Calculations on CaAuF$_{5}$ in P$\bar{1}$ with rVV10 yield a calculated direct gap E$_{g}$,dir of 2.572 eV.

Calculations on Rb$_{2}$GeClBr$_{5}$ in I4mm (+2.4% biaxial strain in the (001) plane) with DSH yield a calculated direct gap E$_{g}$,dir of 3.757 eV.

Calculations on Ba2SnTe3 in P-3m1 with DFT (PBEsol) yield a ΔE$_{f}$ of -1.2 eV/atom.

Calculations on NaCrS$_{2}$ in P$\bar{3}$m1 (on the lattice of NaRhS2) with hybrid DFT (HSE06) yield a net magnetization of 0.8 μB per atom.

With revPBE0, we obtain for In2Al4As3P3 in P3m1 (+0.75% biaxial strain in the (0001) plane) a calculated direct gap E$_{g}$,dir of 2.613 eV.

Calculations on Y3ScO6 in R-3 (+1.5% uniaxial strain along [0001]) with revTPSS yield a calculated direct gap E$_{g}$,dir of 4.572 eV.

Calculations on In$_{6}$PN$_{2}$Sb$_{3}$ in Cm with hybrid DFT (HSE06) yield an electronic DOS in a window of about ±0.4 eV centered on the Fermi energy of 0.137 states/eV per atom.

With evGW0@r²SCAN, we obtain for C$_{2}$H$_{2}$N$_{2}$O in Pnma (at 4 GPa) a calculated direct gap E$_{g}$,dir of 7.207 eV.

Calculations on Ag$_{2}$Cu$_{5}$ in I4/mmm (started as I4/mmm) with DFT (PBEsol) yield a bulk elastic modulus of 148 GPa.

With hybrid DFT (HSE06), we obtain for Cs2ThBr6 in Fm-3m a volume of 42 Å3/atom.

With DFT (PBEsol), we obtain for MoCo2Ni in P4/mmm (remark: doubtful: the average over energy may be far from the value at the Fermi level itself, and can even change the other way) an electronic DOS in a window of about ±0.2 eV centered on the Fermi energy of 0.832 states/eV per atom.

Calculations on Ag2CuSn2 in I4mm with DFT (PBEsol) yield a lowest optical phonon frequency at Γ (imaginary shown as negative) of 31.98 cm⁻¹.

With DFT (r2SCAN), we obtain for Hg2Zn3Se2STe2 in P1 (P1 order with 59% unlike pairs) (remark: doubtful: it includes the strain energy of another functional's geometry) a ΔE$_{f}$ of -0.5 eV/atom.

With SCAN, we obtain for PbHfSe$_{3}$ in Amm2 a ΔE$_{f}$ of -0.9 eV/atom.

With hybrid DFT (HSE06), we obtain for Pb$_{4}$SbBr$_{5}$ in C2/m a mean bond length between the Pb site and its 6 nearest neighbours of 3.145 angstrom.

Calculations on Si$_{5}$CSn$_{4}$ in R3m (at 6 GPa) with GFN1-xTB (tight binding) yield a volume of 21 Å3/atom.